Simulation summary

the gas-phase ligand exchange V(N(CH3)2)4 + Si2H6 → VH(N(CH3)2)3 + CH3N(CH3)SiH2SiH3 | ωB97M-V//ωB97X-D3(BJ) | Eckart tunneling factor at the highest transition state (100 °C) 1 | Eckart tunneling factor at the highest transition state (200 °C) 1 | Eckart tunneling factor at the highest transition state (300 °C) 1 | Eckart tunneling factor at the highest transition state (400 °C) 1
gas-phase reaction Si(CH3)3(N(CH3)2) + SiCl(OSiH3)3 → SiCl(CH3)3 + Si(OSiH3)3(N(CH3)2), second reactant: a molecular model of a chloride; surface modeled: silica | transition-state theory with Eckart tunneling on r²SCAN-D4//ωB97X-D3(BJ) (remark: not checked against measurements; part of the path wasn't followed, so the barrier may be higher) | log10 of the rate constant in cm³ molecule⁻¹ s⁻¹ (100 °C, high-pressure limit) -33.4 | log10 of the rate constant in cm³ molecule⁻¹ s⁻¹ (200 °C, high-pressure limit) -30.2 | log10 of the rate constant in cm³ molecule⁻¹ s⁻¹ (300 °C, high-pressure limit) -28.1 | log10 of the rate constant in cm³ molecule⁻¹ s⁻¹ (400 °C, high-pressure limit) -26.6
HfZrO4 (space group Pc), Co on Hf's site, polar orthorhombic phase, Hf and Zr in alternate (001) planes, charge -3, spin 1, about C1 symmetry, nucleus: O with 1 Hf at 1.98 Å, 1 Zr at 2.04 Å and 1 Co at 2.09 Å, 2.09 Å from the atom with the most spin | HSE06 hybrid DFT | principal ¹⁷O hyperfine value (smallest in size) -10.8 MHz | principal ¹⁷O hyperfine value (middle in size) -11.2 MHz | principal ¹⁷O hyperfine value (largest in size) -16.8 MHz | core-polarization part of the isotropic ¹⁷O hyperfine coupling 0.66 MHz
a 3-atom Mg cluster on Ag(111), lowest form found, unreacted with the surface | RPBE (remark: the same calculation in r2SCAN+rVV10 missed its lab check) | binding energy per atom against isolated adatoms (positive if bound) 0.17 eV | energy to detach one atom as an isolated adatom 0.36 eV | energy per atom relative to the bulk metal 0.27 eV | binding energy per atom against free atoms (positive if bound) 1.06 eV
monoclinic hafnium oxide, sulfur-for-oxygen substitution neighboring a sulfur-for-oxygen substitution, charge -1, spin 1/2, on the O site with 3 Hf at a mean 2.08 Å and the O site with 3 Hf at a mean 2.08 Å, about C1 symmetry, nucleus: Hf with 7 O at 2.07 to 2.29 Å, 3.09 Å from the atom with the most spin | HSE06 hybrid DFT (remark: hardly checked against measurements for such a metal; the orbital term is left out, and may be large; the isotropic part lacks core polarization) | isotropic ¹⁷⁷Hf hyperfine coupling a -12.9 MHz | axial ¹⁷⁷Hf hyperfine coupling b (A∥ = a + 2b) 5.95 MHz
Ru(10-10) whose terrace holds 1.1 F atoms per nm², etch step *RuO + *F → RuOF(g) (the Ru is an adatom, and takes F from the terrace), 0.92 nm² supercell | rev-vdW-DF2//r²SCAN+rVV10 (remark: not checked against measurements; its electronic state is in doubt; r2SCAN+rVV10's magnetism here may be an artefact; the product is barely a minimum) | reverse barrier (from the adsorbed products) -0.03 eV
amorphous In-Ga-Zn oxide (In:Ga:Zn = 2:3:1), O atom (bonded to 2 Ga and 1 Zn; 3.78 Å from the defect) at an O vacancy with one H 2.6 Å away (charge -1; as H on metal; the missing O was bonded to 3 In; the metals nearest to the vacant site are In at 1.5 Å, In at 2.0 Å, In at 2.3 Å, Ga at 3.1 Å and Zn at 3.2 Å) | r2SCAN meta-GGA (remark: not checked against measurements; a learned potential made the glass; metals trap two of the electrons, and in HSE06 such forms are almost never as stable as charge +1; without the cell's charged background, about 0.2 eV higher per unit of positive charge; with the core hole its sign may differ) | initial-state O 1s binding-energy shift (relative to its element's mean in the defect-free film) -0.36 eV | initial-state O 1s binding-energy shift (relative to the same atom without the defect) -0.19 eV
amorphous In-Ga-Zn oxide (In:Ga:Zn = 1:3:6), O atom (bonded to 2 In and 1 Zn; to 2 In and 2 Zn without the defect; 3.93 Å from the defect) at an O vacancy holding one H (charge -1; as H on metal; the missing O was bonded to 1 In, 1 Ga and 2 Zn; nearest metals Zn at 1.6 Å, Zn at 1.8 Å, Ga at 2.2 Å, In at 2.3 Å and Zn at 2.6 Å) | HSE06 on r²SCAN geometries (remark: such values missed their lab check; a learned potential made the glass; it may ionize in a larger cell; metals trap two of the electrons, and in HSE06 such forms are almost never as stable as charge +1) | quadrupole coupling C_Q of ¹⁷O 4.71 MHz
clean wz-ZnO(10-10) surface, ordered monolayer of the thiol C11H24OS (R-SH → RS* + H*, R = 11-hydroxyundecyl, H* on a surface anion) | BEEF-vdW on rev-vdW-DF2 geometries (remark: this kind of calculation missed its lab check) | packing density with the lowest energy per molecule (out of 2.98, 3.98 and 4.47) 2.98 molecules/nm²
unsupported (001) slab of rutile GeO2 (space group P42/mnm) containing 10 cation layers, 2×2 slab, coverage of 4 H2O per 78 Å² on each face | r²SCAN on r²SCAN+rVV10 geometries (remark: not checked against measurements; sensitive to the arrangement of H) | magnitude of the difference between its faces' vacuum levels 0.00 eV
vacant O site near the interface of (001)-oriented monoclinic ZrO2 on amorphous SiO2, interface 2, depth 6.2 Å into a-SiO2, 2 silicon neighbors | TASK (remark: one site in one model; shallow levels aren't counted; includes a wider rearrangement of the stack) | stable charge with the Fermi level at the VBM of monoclinic ZrO2 2 e | stable charge with the Fermi level at the CBM of monoclinic ZrO2 0.00 e
ordered In0.25Al0.75As (space group P-43m), chromium-for-aluminum substitution, alloy with ordered site occupancies, growth conditions best suited to forming the defect, μ_Cr − μ_Cr(elemental) = -0.02 eV, μ_Al − μ_Al(elemental) = -0.48 eV | r²SCAN with HSE06 band edges (remark: not checked against measurements) | formation energy with Fermi level at valence band top (charge +1) 0.91 eV | formation energy with Fermi level at valence band top (charge 0) 1.29 eV | formation energy with Fermi level at valence band top (charge -1) 2.50 eV | formation energy with Fermi level at valence band top (charge -2) 4.46 eV | formation energy with Fermi level in mid gap 1.29 eV